Computed values

Calculations on ReBeCN [P63mc] with r²SCAN yield a net magnetic moment of 0.0 μB per atom.
Calculations on SnGe2O6 [C2/c] with r²SCAN yield a net magnetic moment of 0.0 μB per atom.